{"compound": "Cd3Al2SiO8", "space_group": "Cm", "method": "SevenNet-0 (machine-learned potential)", "V/N [Å³ per atom]": 12}